Simulation summary

formula  space group  method  result
Au1 Cl6 Cs2 Li1  I4/mmm, no. 139  r²SCAN+rVV10  Bader volume averaged over Cs sites 36.7 Å³; Bader volume averaged over Li sites 3.7 Å³; Bader volume averaged over Au sites 18.3 Å³; Bader volume averaged over Cl sites 30.5 Å³
Bi2 Na1 Rb5  P6_3/mmc, no. 194  r²SCAN+rVV10  Bader volume averaged over Rb sites 38.0 Å³; Bader volume averaged over Na sites 16.0 Å³; Bader volume averaged over Bi sites 91.8 Å³
Al2 Ca3 Si2  Immm, no. 71  DFT (r2SCAN)  Bader volume averaged over Ca sites 15.5 Å³; Bader volume averaged over Al sites 17.6 Å³; Bader volume averaged over Si sites 42.6 Å³
Au1 Ga4 Y2 Zn3  P-4m2, no. 115  DFT (r2SCAN)  Bader volume averaged over Y sites 16.7 Å³; Bader volume averaged over Au sites 24.2 Å³; Bader volume averaged over Zn sites 16.9 Å³; Bader volume averaged over Ga sites 18.6 Å³